BN (boron nitride) [Fmm2], +4.5% shear strain between [100] and [010] by r²SCAN -> calculated band gap 3.9 eV; vs expt.: unstrained BN (adamantine): band gap 6.5 eV (300 K)
GaAlB₂Sb₄ [Pmm2] by optPBE-vdW -> calculated band gap 0.0 eV
Ca₂Pt₃Rh [R3̄m] by r2SCAN+SOC -> calculated band gap 0.0 eV
GaBNAs [P6̄m2] by r2SCAN+rVV10 -> calculated band gap 0.3 eV
InAl₂As₂Bi [P3m1], on the lattice of InAl2As2Sb by PBEsol0 -> calculated band gap 1.0 eV
AlLuO₃ [P6̄m2] by GGA-PBEsol -> calculated band gap 2.3 eV
K₂Mg₂AsBi [P4mm] by MN15 -> calculated band gap 2.0 eV
CsK2Sb [Fm-3m], -2% biaxial strain in the (001) plane by DD-RSH-CAM -> calculated band gap 1.7 eV; vs expt.: unstrained CsK2Sb (Fm-3m): band gap 1.0 eV
CuIrGeS₄ [Imma] by HSE06 -> calculated band gap 1.4 eV
ZrCrGe [I4/mmm] by HSE06 -> calculated band gap 0.0 eV
CsRbAgSb [Ama2], +3% biaxial strain in the (001) plane, other dimensions held by MN12-SX -> calculated band gap 1.1 eV
TaMo₂WN₄ [Amm2] by SCAN -> calculated band gap 0.0 eV
ScGa₂Al₂N₅ [R3m], -0.5% biaxial strain in the (0001) plane by vdW-DF-cx -> calculated band gap 2.7 eV
W₅MoSi₂ [P4̄m2], on the lattice of V5MoSi2 by r²SCAN -> calculated band gap 0.0 eV
Ti₂RhPt [P4/mmm] by GGA-PBEsol -> calculated band gap 0.0 eV
Pd₂Se₂IBr₃ [Pm] by rev-vdW-DF2 (remark: doubtful: the gap is so narrow that the bands may be crossed or inverted) -> calculated band gap 0.0 eV
Hf₃CO₂ [I4/mmm] by HSE06 -> calculated band gap 0.0 eV
Ag₃Tl₃Te₅Se [Cm] by r2SCAN+SOC -> calculated band gap 0.0 eV
SrZrO3 [R3c] by GGA-PBEsol -> calculated band gap 3.7 eV
Ga2AlBN4 [P-42m] by SOGGA -> calculated band gap 2.9 eV
Zr₄CuPdAs₆ [I4̄2m] by PBEsol+DMFT -> calculated band gap 0.0 eV
Cd₅S₃SeTe [R3m] by GGA-PBEsol -> calculated band gap 0.0 eV
MgY₂Rh₂ [Immm], at 6 GPa by LDA -> calculated band gap 0.0 eV
CaGeI₄ [C2/m] by HSE06 -> calculated band gap 3.0 eV
AgNi₂Ga [P4/mmm] by PBEsol+DMFT -> calculated band gap 0.0 eV
LaAuGa₂ [R3̄m], +3% biaxial strain in the (0001) plane, other dimensions held by HSE06 -> calculated band gap 0.0 eV
SnGe₅Si₂ [I4̄] by HSE06 -> calculated band gap 0.8 eV
RhCu5 [Cmmm], +5.4% shear strain between [100] and [001] by GGA-PBEsol -> calculated band gap 0.0 eV
TaWNb₂P₄ [Fmm2], on the lattice of TaWMo2P4 by HSE06 -> calculated band gap 0.0 eV
Ir₅Pt₃ [P4/mmm], on the lattice of Ir5Rh3 by HSE06 -> calculated band gap 0.0 eV
Cr₂MoVN₄ [P3m1], +1.6% biaxial strain in the (0001) plane by LDA -> calculated band gap 0.0 eV
InGaAl₂N₄ [Amm2] by HSE06 -> calculated band gap 2.9 eV